Simulation summary

r2SCAN+U predicts that Ca₃WO₆ in R3̄ has a modulus of rigidity of 53 GPa and a tensile modulus of 138 GPa. r²SCAN gives Ti3N2 in R-3c a modulus of rigidity of 143 GPa and a tensile modulus of 359 GPa. r²SCAN predicts that NiRh3 in P63/mmc has a modulus of rigidity of 102 GPa and a tensile modulus of 269 GPa. r2SCAN+D4 predicts that Lu₂CI₂ in R3̄m has a modulus of rigidity of 22 GPa and a tensile modulus of 55 GPa. r²SCAN gives Mn2Ga3 in P4/m a modulus of rigidity of 58 GPa and a tensile modulus of 143 GPa. r²SCAN predicts that Ta₂Se in C2/m has a modulus of rigidity of 69 GPa and a tensile modulus of 179 GPa. r2SCAN+D4 predicts that HfTi₄Se₁₀ in C2/m has a modulus of rigidity of 23 GPa and a tensile modulus of 56 GPa. r2SCAN+rVV10 gives YCo₂Si₂ in I4/mmm a modulus of rigidity of 111 GPa and a tensile modulus of 271 GPa. r²SCAN predicts that half-Heusler MnPtSn in F-43m has a modulus of rigidity of 31 GPa and a tensile modulus of 86 GPa. r²SCAN gives Zr5Pb3Si in P63/mcm a modulus of rigidity of 71 GPa and a tensile modulus of 176 GPa. r2SCAN+U predicts that tetragonal perovskite PbVO₃ has a modulus of rigidity of 45 GPa and a tensile modulus of 109 GPa. r²SCAN gives BiGaSe₃ in P2₁/m a modulus of rigidity of 9 GPa and a tensile modulus of 23 GPa. r²SCAN gives Mg8In in I4/mmm a modulus of rigidity of 24 GPa and a tensile modulus of 60 GPa. r²SCAN gives Nb2CrB2 in P4/mbm a modulus of rigidity of 201 GPa and a tensile modulus of 483 GPa. r²SCAN gives YAu₃Ga₂ in C2/m a modulus of rigidity of 32 GPa and a tensile modulus of 88 GPa. r²SCAN gives CuIn2PS2 in I-4m2 a modulus of rigidity of 29 GPa and a tensile modulus of 76 GPa.